Calculated properties

## In1 N4 Sc2 Y1 (I-4m2)
DFT (PBE) results
remark: doubtful: it includes the strain energy of another functional's geometry
energy per atom referenced to the I4/mmm atomic arrangement: -20.49 meV atom⁻¹

## As1 Ba1 Fe2 P1 (I4mm), under biaxial strain of +3% in the (110) plane
SCAN results
density of states within about 0.2 eV of the Fermi energy: 0.564 states/eV per atom
total energy per atom referenced to zero strain: 18.21 meV atom⁻¹
⟨σ$_∥$⟩ (tension positive): 5.129 GPa